First-principles data

- trigonal ZrTiBr3Cl3 (space group P31m), +1% biaxial strain parallel to (0001): PBE+D3(BJ) average volume per atom 28 Å^3/atom